Calculated properties

We ran BEEF-vdW on trigonal Ge₄Ni₆Pt (P3m1, No. 156) and found that its N(E) within ~0.4 eV of EF is 0.574 states/eV per atom.

When monoclinic MnSe₄Sn (P2/m, No. 10) (↑↓↑↓ spin order) is calculated with HSE06, the N(E) within ~0.4 eV of EF is 0.164 states/eV per atom and the maximum local spin moment is 3.671 μ_B.

When rhombohedral O₈Pt₃ (R3̄, No. 148) (-1% isotropic strain within the (0001) plane) is calculated with revTPSS, the N(E) within ~0.4 eV of EF is 0.613 states/eV per atom.

When NiPtAuZn (P4/mmm) (spins ferromagnetic) is calculated with optPBE-vdW, the N(E) within ~0.4 eV of EF is 0.952 states/eV per atom, the electron spin polarization in an energy window around EF is -23.92 % and the maximum local spin moment is 0.340 μ_B.

We ran optB86b-vdW on cubic MoRhTi₂ (Fm3̄m, No. 225) and found that its N(E) within ~0.4 eV of EF is 0.818 states/eV per atom.

We ran r2SCAN on MgPd4O8 (R-3m) (+1.2% shear strain between [11-20] and [1-100]) (remark: doubtful: the cells may differ in a second way, such as a distortion that only some of them made, so their differences needn't come from the stated change) and found that its N(E) within ~0.4 eV of EF is 0.484 states/eV per atom.

When orthorhombic MnPd₂ (Fmmm, No. 69) is calculated with r2SCAN, the N(E) within ~0.4 eV of EF is 0.388 states/eV per atom and the maximum local spin moment is 4.078 μ_B. As measured, MnPd2 (orthorhombic, Pnma) has an ordered moment of 4 μB (powder, for Mn, sample with 32 at% Mn, neutron diffraction).

When TaS2 (Pa-3) is calculated with rev-vdW-DF2, the N(E) within ~0.4 eV of EF is 0.896 states/eV per atom and the total energy with respect to the R3̄m structure is 397.4 meV atom⁻¹.

We ran r2SCAN+SOC on orthorhombic CrOsRu₄Ta₆ (Immm, No. 71) (under an applied pressure of 1.5 GPa) and found that its N(E) within ~0.4 eV of EF is 0.811 states/eV per atom.

We ran GFN1-xTB (tight binding) on HfTaW6S12Se4 (Imm2) (at 2 GPa) and found that its N(E) within ~0.4 eV of EF is 0.266 states/eV per atom.

We ran rMS-RPBEl on orthorhombic CoHfSi (Pnma, No. 62) (+1% isotropic strain within the (010) plane) and found that its N(E) within ~0.4 eV of EF is 0.651 states/eV per atom.

We ran BEEF-vdW on rhombohedral CaO₈Pd₄ (R3̄m, No. 166) (-3% isotropic strain within the (0001) plane) (remark: doubtful: the average over energy may be far from the value at the Fermi level itself, and can even change the other way) and found that its N(E) within ~0.4 eV of EF is 0.845 states/eV per atom.

We ran vdW-DF3-opt1 on BaSrZn6In (P3m1) and found that its N(E) within ~0.4 eV of EF is 0.480 states/eV per atom.

We ran PBEsol on cubic tin ditelluride (Fd3̄m, No. 227) and found that its N(E) within ~0.4 eV of EF is 0.678 states/eV per atom, its VRH shear modulus G is 8.68 GPa, its Young's modulus (Voigt–Reuss–Hill average) is 23.77 GPa, its C11 is 41.36 GPa, its C12 is 24.79 GPa and its C44 is 8.95 GPa.

When tetragonal In₂PdRh (P4/mmm, No. 123) (P4/mmm ordering, 33% unlike pairs) is calculated with PBEsol (remark: doubtful), the N(E) within ~0.4 eV of EF is 0.447 states/eV per atom and the relative energy E_rel (reference: Fm3̄m ordering) is -19.37 meV atom⁻¹.

We ran optB86b-vdW on cubic Co₇Ge₆Zr₄ (Im3̄m, No. 229) and found that its N(E) within ~0.4 eV of EF is 0.562 states/eV per atom.

We ran r2SCAN+SOC on monoclinic Au₄Ge₄La₃Y (C2/m, No. 12) and found that its N(E) within ~0.4 eV of EF is 0.399 states/eV per atom.

When trigonal MoSn₃Te₈ (P3m1, No. 156) is calculated with mTASK (remark: doubtful), the N(E) within ~0.4 eV of EF is 0.385 states/eV per atom and the maximum local spin moment is 2.679 μ_B.

When ScGeTe4 (Cmc21) (at 6 GPa) is calculated with LDA, the N(E) within ~0.4 eV of EF is 0.394 states/eV per atom.

We ran LDA on TiMo3S6Te2 (P3m1) and found that its N(E) within ~0.4 eV of EF is 0.233 states/eV per atom.

When orthorhombic GePtSi (Imma, No. 74) is calculated with LDA, the N(E) within ~0.4 eV of EF is 0.342 states/eV per atom.

When Ta2IrAl3 (P63/mmc) (at 8 GPa) is calculated with AM05, the N(E) within ~0.4 eV of EF is 0.505 states/eV per atom.

We ran PBEsol on monoclinic PPd₅ (C2/m, No. 12) and found that its N(E) within ~0.4 eV of EF is 0.640 states/eV per atom.

We ran HSE12s on orthorhombic Ag₂Ge₃HgYb₃ (Imm2, No. 44) and found that its N(E) within ~0.4 eV of EF is 0.457 states/eV per atom.